- GaRhTeO6 [#102]: r2SCAN bulk modulus K 224 GPa
- CoTcSi14N32 [#2]: r2SCAN bulk modulus K 340 GPa
- CaLu2ZrSeS5 [P1]: r2SCAN+rVV10 bulk modulus K 77 GPa
- MgV2Mo6S16 [Pnnm]: r2SCAN bulk modulus K 55 GPa